Calculated properties

crystal & space group & functional & lowest zone-centre optical mode frequency calculated with r2SCAN (negative if imaginary) [1/cm] & r2SCAN frequency of the highest-lying Γ phonon before the LO-TO correction [1/cm] & lowest cell-doubling phonon frequency (r2SCAN, negative if imaginary) [1/cm] & frequency of the most unstable phonon mode from r2SCAN (negative, or 0 if all modes are stable) [1/cm] & maximum phonon wavenumber at the r2SCAN level [1/cm] & average phonon frequency ⟨ω⟩ calculated with r2SCAN [1/cm] \\
\hline
B2 MgAg & - & r2SCAN, harmonic & 206 & 206 & 50 & 0 & 254 & 149 \\
trigonal Ti6ON2 & P-31m & r2SCAN, harmonic & 186 & 593 & 130 & 0 & 595 & 333 \\